TASK gives an O vacancy near the interface of orthorhombic Hf$_{0.5}$Zr$_{0.5}$O$_2$(100) on amorphous Al$_2$O$_3$ (3.3 Å into orthorhombic Hf$_{0.5}$Zr$_{0.5}$O$_2$ from interface 1, site bonded to 1 Hf + 2 Zr) (remark: one site in one model; a metastable level in HSE06; the same calculation in HSE06 missed its lab check) an E$_t$ − E$_V$ (0/-1, o-Hf$_{0.5}$Zr$_{0.5}$O$_2$) of 4.80 eV and an E$_t$ − E$_V$ (-1/-2, o-Hf$_{0.5}$Zr$_{0.5}$O$_2$) of 4.88 eV.
TASK predicts that a V_O–H complex near the o-Hf$_{0.5}$Zr$_{0.5}$O$_2$(100)/a-SiO$_2$ interface (d = 3.0 Å from interface 1, in the o-Hf$_{0.5}$Zr$_{0.5}$O$_2$ region) (remark: one site in one model; the passivant doesn't stay bonded at the defect; a nearby site is lower; a lower state of another sort isn't counted; its depth differs with its charge; the same calculation in HSE06 missed its lab check) has an E$_t$ − E$_V$ (+3/+1, o-Hf$_{0.5}$Zr$_{0.5}$O$_2$) of 2.30 eV.